First-principles data

We ran HSEsol on vanadium (V, which isn't a vacancy) on Si's site next to a vacancy of C in 4H-SiC [P63mc] (in its lowest form at each charge) (remark: the spin is unsure; not checked against measurements) and found that its (+1/0) CTL above the VBM is 1.51 eV, its dε(+1/0)/dP, referenced to the VBM is -7 meV/GPa and its pressure coefficient of the depth of the (+1/0) charge transition level below the conduction band edge is 10 meV/GPa.
When a complex of oxygen on the nitrogen site and tin on the gallium site (O_{N}–Sn_{Ga}) in wurtzite GaN [P6₃mc] (ground-state configuration in each charge state) is calculated with r²SCAN (remark: the pair may not be bound; not checked against measurements), the (+2/0) CTL above the VBM is 1.89 eV, the dε(+2/0)/dP, referenced to the VBM is 4 meV/GPa and the pressure coefficient of the depth of the (+2/0) charge transition level below the conduction band edge is 32 meV/GPa.